Simulation summary

Task: estimate the RPBE + transition-state theory with a kT/h prefactor result for a Si dangling bond (backed by two Si and one O) near the interface of HfSiO4 on Si(001) (0.6 Å into the Si from interface 2, the lower (001) face of Si against HfSiO4, total charge 0, reaction: Si-H + H2O → Si-OH + H2) (remark: one path at one site in one model; not checked against measurements).
Answer: log10(kf/s⁻¹) with zero-point energy correction at 125 °C -3.7, log10(kf/s⁻¹) with zero-point energy correction at 400 °C 3.3, decadic logarithm of the ZPVE-corrected rate constant of the reverse reaction in s⁻¹ at 125 °C -5.1 and decadic logarithm of the ZPVE-corrected rate constant of the reverse reaction in s⁻¹ at 400 °C 2.5

Task: estimate the r2SCAN+rVV10 with HSE06 band edges result for substitutional F on the Te site in 2H-molybdenum(IV) telluride in P6_3/mmc (remark: this method missed its lab check).
Answer: (+1/0) CTL above the VBM 0.79 eV and (+1/0) CTL below the CBM 0.40 eV

Task: estimate the r2SCAN on r2SCAN+rVV10 geometries result for a C atom (bonded to 3 H and C; one of 2 alike) of intact adsorbed AlMe2(OiPr) on bare W(110) (coverage 0.88 per nm²) (remark: at best metastable, as a reacted form is lower).
Answer: Bader atomic charge q(C) in the electronic ground state -0.02 e, atoms-in-molecules (AIM) charge on C with the core vacancy present and its charge counted -1.12 e, increase in the adsorbate's Bader electron population with the core hole (an overestimate of the charge transfer) 0.41 and range of initial-state C 1s core-level shifts among like atoms (max − min) 0.18 eV

Task: estimate the HSE06-D3(BJ)//r2SCAN+rVV10 result for the reaction O-H* + SnCl4 → O-SnCl3* + HCl (first ligand exchange) on hydroxylated bixbyite In2O3(111) with 3.4×10¹⁴ cm⁻² bridging OH groups (1.78 nm² surface cell) (remark: not checked against measurements).
Answer: binding energy before reaction (negative if bound) -2.06 eV, energy of reaction between isolated reactants and isolated products -0.60 eV, ΔE_rxn from the separated reactants to the separated products, at the most favourable site found -0.83 eV, E_rxn with the gaseous product still adsorbed, relative to the separated reactants -1.06 eV and ΔE_des of the gaseous product 0.46 eV

Task: estimate the r2SCAN meta-GGA result for substitutional Re on the Al site in magnesium aluminium oxide spinel.
Answer: nearest-neighbour Re–O distance, charge state -1 2.15 angstrom, off-centre displacement of the Re atom at charge -1 0.02 angstrom, nearest-neighbour Re–O distance, charge state -2 2.21 angstrom and off-centre displacement of the Re atom at charge -2 0.22 angstrom

Q: What does r2SCAN+rVV10 give for the reaction InCH3(g) + H* → InH(CH3)* (insertion in a surface bond) at a surface N atom on hydrogen-covered GaN(000-1) (θ_H = 0.75 ML, cell area 1.05 nm²)?
A: The new In-N bond length in the product is 2.28 angstrom and the new In-H bond length in the product is 1.75 angstrom.

Task: estimate the DFT-LDA result for ZrO2 in the antipolar Pbca structure, dual-substituted on the cation sublattice with 3.12% Sc and 3.12% V (0 GPa, Zr30ScVO64 quasirandom supercell, single configuration) (remark: not checked against measurements).
Answer: shortest cell edge in the pseudocubic setting 4.971 angstrom, intermediate-length cell edge in the pseudocubic setting 5.020 angstrom and longest pseudocubic axis 5.197 angstrom

Task: estimate the optB88-vdW on rev-vdW-DF2 geometries result for an ordered monolayer of the alcohol C4H10O (R-OH → RO* + H*, R = butyl, H* on a surface anion) on bare rutile SnO2(110) (2.33 molecules per nm², 1 per cell) (remark: this kind of calculation missed its lab check; sensitive to the slab's thickness; such changes were mostly too negative).
Answer: change in work function after coating, taken as the vacuum-level step with band bending neglected -1.25 eV